At the OFR2 level, Al₅Fe in No. 51 shows an electronic density of states near the Fermi level (within about 0.4 eV) of 0.360 states/eV per atom.
According to MS0, BiY₂O₂ in No. 69 (remark: doubtful) has an electronic density of states near the Fermi level (within about 0.4 eV) of 0.132 states/eV per atom.